First-principles data

AgGaOTe [R3m, rhombohedral], pressure: 4 GPa; r2SCAN; theoretical band gap: 0.00 eV